Formula  Symmetry  Case  Functional  Cell length a [angstrom]  Lattice parameter c [angstrom]  Density [g/cc]  Nearest-neighbor distance averaged over all atoms [angstrom]  Shortest bond length from Co to its first coordination sphere [angstrom]  Longest Co–neighbour distance in the first coordination sphere [angstrom]
Rh5Co  P4/mmm  at 3 GPa  DFT-PBEsol  2.650  11.02  12.31  2.597  2.543  2.650